{"formula": "Si(100)-(2×1), with one H on each dimer atom", "case": "reaction Si-H* + SiH3Cl → Si-SiH2Cl* + H2, 1.18 nm² cell", "xc": "optB88-vdW//r2SCAN+rVV10", "remark": "not checked against measurements", "energy change of reaction from isolated reactants to adsorbed products [eV]": -0.37, "ΔEr for non-interacting reactants going to non-interacting products [eV]": -0.31, "reaction energy for desorption of the gaseous product [eV]": 0.06}
{"formula": "reaction Mo(N(CH3)2)2* + H* → Mo(N(CH3)2)* + HN(CH3)2* on Mo(321)", "xc": "optB88-vdW//rev-vdW-DF2", "remark": "this method puts whole depositions too far uphill", "ΔE_rxn (species adsorbed separately) [eV]": 0.78}
{"formula": "the reaction Ru(tmm)(CO)3* → Ru(tmm)(CO)2* + CO* on Ru/Si-terminated CsCl-type RuSi(110)", "case": "tmm: trimethylenemethane", "xc": "optB88-vdW//rev-vdW-DF2", "remark": "this method puts whole depositions too far uphill", "ΔE_rxn (species adsorbed separately) [eV]": -2.23}
{"formula": "CH₃CH₂CH₃* dissociation to CH₃CH₂CH₂* + H* on the NiAl(110) surface exposing both Al and Ni", "xc": "r2SCAN+rVV10//rev-vdW-DF2", "remark": "not checked against measurements", "ΔE_rxn (species adsorbed separately) [eV]": 0.54}
{"formula": "native cobalt oxide, modelled as wurtzite CoO(0001) with 5.7 bridging OH/nm²", "case": "reaction Ru(tmm)(CO)3 → Ru(tmm)(CO)2* + CO (Ru(tmm)(CO)3 = tricarbonyl(trimethylenemethane)ruthenium), 1.40 nm² surface unit cell", "xc": "HSE06-D3(BJ)//r2SCAN+rVV10", "remark": "not checked against measurements", "energy change of reaction from isolated reactants to adsorbed products [eV]": 0.91, "ΔEr for non-interacting reactants going to non-interacting products [eV]": 0.50, "reaction energy for desorption of the gaseous product [eV]": -0.42}
{"formula": "ZrSiO₄ (amorphous)", "case": "reaction Zr-O + H2O → Zr-OH + H-O of one molecule with one Zr-O bond, one typical site: 2.23 Å bond, attacked Zr with 7 O neighbors, leaving O with 4 Zr neighbors, angles to the bond 97°, 109° and 140°", "xc": "PBE0-D3(BJ) on r2SCAN+rVV10 geometries", "remark": "the same calculation in r2SCAN+rVV10 missed its lab check on reaction energies; a learned potential made the glass; other bonds change too; the search is unsure in glasses with a metal; the attacked bond doesn't fully break", "ΔE_rxn (vs. free molecule + empty glass, negative = favourable) [eV]": 0.85}
{"formula": "clean (100)-oriented TiN surface", "case": "reaction Mo(MeCp)(CO)2(NO) → Mo(MeCp)(CO)2* + NO* (Mo(MeCp)(CO)2(NO) = dicarbonyl(methylcyclopentadienyl)(nitrosyl)molybdenum), 1.16 nm² surface unit cell", "xc": "optB88-vdW//r2SCAN+rVV10", "remark": "not checked against measurements", "annealed-surface reaction energy, separated reactants to adsorbed products [eV]": -1.56}
{"formula": "SiH₂Cl₂(a) → SiHCl₂(a) + H(a) on the Si-terminated (101̄2) face of NbSi₂", "xc": "RPBE//rev-vdW-DF2", "remark": "not checked against measurements", "ΔE_rxn (species adsorbed separately) [eV]": -0.42}
{"formula": "dissociation of adsorbed SiClI into adsorbed SiCl and an adsorbed I atom on Si-terminated MnP-type RhSi(011) (axes b < a < c)", "xc": "rev-vdW-DF2", "remark": "not checked against measurements", "ΔE_rxn (species adsorbed separately) [eV]": 0.02}
{"formula": "the reaction CH3C(CH)OH* → CH3C(CH)O* + H* on Ir(211)", "xc": "r2SCAN+rVV10//rev-vdW-DF2", "remark": "not checked against measurements", "ΔE_rxn (species adsorbed separately) [eV]": -0.71}
{"formula": "bond scission of adsorbed CH₃CNCH₃ that gives CH₃NCCH₂* and H* on ruthenium (101̄1)", "xc": "RPBE//rev-vdW-DF2", "remark": "not checked against measurements", "ΔE_rxn (species adsorbed separately) [eV]": -0.13}
{"formula": "methylated amorphous SiO2 (a model of SiOCH), with 2.8 Si-CH3 and 1.4 OH per nm², carrying the product of O-H* + RuCp2 → O-Ru(C5H5)* + CpH", "case": "reaction Ru(C5H5)* + H2 → RuH* + CpH, 1.45 nm² surface unit cell", "xc": "HSE06-D3(BJ)//r2SCAN+rVV10", "remark": "not checked against measurements; one patch of a glass that a learned potential made; the slab may have a lower form", "energy change of reaction from isolated reactants to adsorbed products [eV]": -0.07, "ΔEr for non-interacting reactants going to non-interacting products [eV]": 2.79, "reaction energy for desorption of the gaseous product [eV]": 2.86}
{"formula": "Cu2O(100) with 5.6 bridging OH per nm² (a model of copper's native oxide), carrying the product of O-H* + RuO4 → O-RuO3(OH)*", "case": "reaction RuO3(OH)* + H2 → RuHO3* + H2O, 1.43 nm² surface unit cell", "xc": "rev-vdW-DF2//r2SCAN+rVV10", "remark": "not checked against measurements; the precursor's own reaction is doubtful", "ΔEr for non-interacting reactants going to non-interacting products [eV]": 0.03}
{"formula": "CHCN(ads) → CH(ads) + CN(ads) on RuAl(100) with Al termination", "xc": "r2SCAN+rVV10//rev-vdW-DF2", "remark": "not checked against measurements", "ΔE_rxn (species adsorbed separately) [eV]": 1.12}
{"formula": "the reaction CH3CH(CH3)NH* → CH3CH(CH3)N* + H* on Si-terminated CoSi2(111)", "xc": "optB88-vdW//rev-vdW-DF2", "remark": "not checked against measurements", "ΔE_rxn (species adsorbed separately) [eV]": 0.76}
{"formula": "SiH₃SiH(ads) → SiH₃(ads) + SiH(ads) on Mo₃Si(110) with Si termination", "xc": "rev-vdW-DF2", "remark": "not checked against measurements; an adsorbate has partly split", "ΔE_rxn (species adsorbed separately) [eV]": -0.11}
{"formula": "CCN(a) → CN(a) + C(a), NiSi₂(111), Si termination", "xc": "optB88-vdW//rev-vdW-DF2", "remark": "not checked against measurements", "ΔE_rxn (species adsorbed separately) [eV]": 1.00}
{"formula": "reaction C₂H₅* + O* → CH₃CH* + OH* on the Ni(111) surface", "xc": "r2SCAN+rVV10//rev-vdW-DF2", "remark": "not checked against measurements", "ΔE_rxn (species adsorbed separately) [eV]": -0.12}
{"formula": "Mo(C₆H₆)* → Mo* + C₆H₆* on Si-terminated MoSi₂(112) in its tetragonal structure", "xc": "rev-vdW-DF2", "remark": "this method puts whole depositions too far uphill", "ΔE_rxn (species adsorbed separately) [eV]": 1.73}
{"formula": "the reaction O2* → 2 O* on Sc/Si-terminated ScSi(010) (axes c < a < b)", "xc": "RPBE//rev-vdW-DF2", "remark": "not checked against measurements; the program warned about an electronic state", "ΔE_rxn (species adsorbed separately) [eV]": -3.91}
{"formula": "amorphous HfO2 with 6.7 OH per nm²", "case": "reaction O-[C3H9Si]* + HfCp2Me2 → O-Hf(C5H5)2Me* + [C3H9Si]Me (HfCp2Me2 = bis(cyclopentadienyl)dimethylhafnium) at a full inhibitor layer of (dimethylamino)trimethylsilane (bound by SiMe3(NMe2) + H* → SiC3H9* + C2H7N; 2.5 per nm²), less one molecule per cell,, 1.19 nm² cell", "xc": "rev-vdW-DF2//r2SCAN+rVV10", "remark": "not checked against measurements; one patch of a glass that a learned potential made", "energy change of reaction from isolated reactants to adsorbed products [eV]": 0.31, "ΔEr for non-interacting reactants going to non-interacting products [eV]": -0.93}
{"formula": "amorphous Ta2O5 with 4.7 OH per nm², carrying the product of O-H* + Ru(dmbd)(CO)3 → O-Ru(CO)3(dmbd·H)*", "case": "reaction Ru(CO)3(dmbd·H)* + H2 → RuH(CO)3* + dmbd·H2, 1.27 nm² surface unit cell", "xc": "ωB97M-V//r2SCAN+rVV10", "remark": "not checked against measurements; one patch of a glass that a learned potential made; the precursor's own reaction is doubtful; the slab has a lower form", "energy change of reaction from isolated reactants to adsorbed products [eV]": -0.27, "ΔEr for non-interacting reactants going to non-interacting products [eV]": 0.75, "overall reaction energy, separated reactants to separated products (annealed surface) [eV]": 0.47, "reaction energy for desorption of the gaseous product [eV]": 1.02}
{"formula": "surface reaction TiCl₂* + H* → TiCl* + HCl* on the Si-terminated (111) surface of C54 TiSi₂", "xc": "r2SCAN+rVV10//rev-vdW-DF2", "remark": "this method puts whole depositions too far uphill", "ΔE_rxn (species adsorbed separately) [eV]": 1.30}
{"formula": "amorphous organosilicate dielectric (SiCOH) averaging 0.67 methyl groups per silicon atom (simulated as Si₂₇C₁₈O₄₅H₅₄)", "case": "reaction Si-O + H2 → Si-H + H-O of one molecule with one Si-O bond, one typical bond, r = 1.64 Å, θ(Si–O–Si) = 138°, nearest neighbors of attacked Si: 3 O and 1 C, of leaving O: 2 Si", "xc": "r2SCAN+rVV10", "remark": "this method missed its lab check on reaction energies; the glass is a bond-switching model", "ΔE_rxn (vs. free molecule + empty glass, negative = favourable) [eV]": 1.17}
{"formula": "W(110) with 3.5 Cl per nm² on its terrace", "case": "etch step *WOCl + *Cl → WOCl2(g) (the W is an adatom, and takes Cl from the terrace), 1.13 nm² cell", "xc": "RPBE//r2SCAN+rVV10", "remark": "not checked against measurements", "reaction energy with the adsorbed products as the final state [eV]": 0.86, "ΔE_rxn with the product adsorbed in its lowest-energy form found [eV]": 0.52}
{"formula": "the reaction N2H4* → 2 NH2* on Rh(111) precovered with 6.0 Cl per nm²", "case": "1.01 nm² cell", "xc": "RPBE//rev-vdW-DF2", "remark": "not checked against measurements", "ΔE_rxn (species adsorbed separately) [eV]": -0.59}
{"formula": "HCHO* dissociation to HCO* + H* on the HfN(100) surface exposing both Hf and N", "xc": "RPBE//rev-vdW-DF2", "remark": "not checked against measurements; the program warned about an electronic state", "ΔE_rxn (species adsorbed separately) [eV]": 0.57}
{"formula": "clean Si0.5Ge0.5(001)-2×1, strained to the lattice of Si (−2.0%)", "case": "reaction As (adatom) + Si (top layer) → As (top layer) + Si (adatom) (an adatom's exchange into the top layer), 2.36 nm² cell", "xc": "rev-vdW-DF2//r2SCAN+rVV10", "remark": "not checked against measurements; one random arrangement of the alloy", "energy change of the reaction [eV]": 0.09, "reaction energy for forming the product at the most favorable site found [eV]": -0.19}
{"formula": "reaction CN* → C* + N* on Al-terminated θ-CuAl2(001)", "xc": "r2SCAN+rVV10//rev-vdW-DF2", "remark": "not checked against measurements; the surface itself rearranges", "ΔE_rxn (species adsorbed separately) [eV]": -0.64}
{"formula": "splitting of the HF adsorbate into fluorine and hydrogen adatoms on the silicon-terminated (011) face of PtSi (unit-cell edges b < a < c)", "xc": "optB88-vdW//rev-vdW-DF2", "remark": "not checked against measurements", "ΔE_rxn (species adsorbed separately) [eV]": -2.24}
{"formula": "Ge(001)-(2×1)-H surface", "case": "reaction C (second layer) + Ge (top layer) → C (top layer) + Ge (second layer) (direct exchange between the top two layers; the two bonded atoms swap places directly, with no adatom or vacancy to help), surface cell area 2.56 nm²", "xc": "HSE06-D3(BJ)//r2SCAN+rVV10", "remark": "not checked against measurements", "energy change of the reaction [eV]": -0.96}
{"formula": "decomposition of adsorbed SiHN(CH₃)₂ to adsorbed SiN(CH₃)₂ and adsorbed H on silicon-terminated HfSi(210) (indexed with b < c < a)", "xc": "RPBE//rev-vdW-DF2", "remark": "not checked against measurements", "ΔE_rxn (species adsorbed separately) [eV]": 0.33}